Computed values

amorphous SiO2 with 4.1 OH per nm², etch step (*O)SiF3 + H2O(g) → *OH + SiF3(OH)(g) (H2O breaking the last Si-O back bond; once the site has reacted with 2 HF), at a site where one Si atom starts bonded to F at 1.56, F at 1.57, F at 1.57, O at 1.60 Å, 1.45 nm² cell; transition-state theory on ωB97M-V//r²SCAN+rVV10 with a CCSD(T) cluster correction (remark: r2SCAN+rVV10 missed its lab check on barriers; one patch of a glass that a learned potential made; one site of one small amorphous model; the surface is metastable, as it has a lower form); log10 r (r in s⁻¹ per free site) from the gas phase at 1 Torr, 25 °C: -13.1; log10 r (r in s⁻¹ per free site) from the gas phase at 1 Torr, 250 °C: -7.1; log10 r (r in s⁻¹ per free site) from the gas phase at 1 Torr, 600 °C: -3.7; log10 k_ads→TS (s⁻¹) at 25 °C, adsorbed state as reactant: -6.5; log10 k_ads→TS (s⁻¹) at 250 °C, adsorbed state as reactant: 1.8; log10 k_ads→TS (s⁻¹) at 600 °C, adsorbed state as reactant: 6.2
elementary step SiF₃N(CH₃)₂* + * → SiF₂N(CH₃)₂* + F* on CoSi₂(111) with Si termination; harmonic transition-state theory on optB88-vdW//rev-vdW-DF2 (remark: the same calculation in rev-vdW-DF2 missed its lab check on barriers; the saddle is mainly another motion than the bond's breaking); log10 of the forward rate constant in s⁻¹ at 200 °C: 5.2; log10 of the forward rate constant in s⁻¹ at 300 °C: 6.2; log10 of the forward rate constant in s⁻¹ at 400 °C: 6.9; base-10 logarithm of the per-site reverse rate constant in s⁻¹ at 300 °C and unit coverages: 2.1; log10 of the reactive sticking probability at 300 °C: -6.1
clean (001) facet of m-HfO₂, etch step (*Cl)3(*O)(*OH)HfCl → the surface without it + HfCl4(g) (HfCl4 leaving; once the site has reacted with 4 HCl), 1.06 nm² slab cell; r²SCAN+rVV10 (remark: not checked against measurements; a lower path may exist; it's only for a move to another site; the saddle may be that of another motion; the surface is metastable, as it has a lower form); activation barrier from an intermediate: 0.53 eV; reverse barrier from the adsorbed products: 1.46 eV; max_(i<j) (Ej − Ei) along the reaction path, including desorption: 2.73 eV
one absorbed water molecule (undissociated or split into a hydroxyl pair) in amorphous InGaZnO₄ at a reduced mass density of 5.53 g/cm³, at a site beside a void where it rests at charge 0 as two hydroxyls, with O bonded to Ga at 1.97 Å, Zn at 2.01 Å, and O bonded to Ga at 1.90 Å, Ga at 1.91 Å, Fermi level at the conduction band minimum, against water vapour; HISS (remark: a learned potential made the glass; not checked against measurements, and a related check on crystals missed; without dispersion; one site in one model; includes a lasting rearrangement of the glass); defect formation energy, q = 0: -0.91 eV